Compound, Symmetry, Case, Functional, Remark, Result
CrNbO₄ (chromium niobate), Cmmm, uniaxially strained by +1.5% along [010], MACE-MPA-0 (machine-learned potential), -, volume 11.5 Å3/atom
zinc-blende SiGe, F-43m, -, PW91, -, calculated lowest direct bandgap 1.353 eV
HoSmCr₈Si₂, P6/mmm, -, GGA-PBE, -, volume 15.0 Å3/atom
ordered FeCo₂In₀.₅Al₀.₅, R3̄m, "biaxially strained by +3.6% in the (0001) plane, cell otherwise fixed", r2SCAN+rVV10, doubtful, DOS within ~0.2 eV of EF 0.539 states/eV per atom; spin polarization ratio near the Fermi energy -34.75 %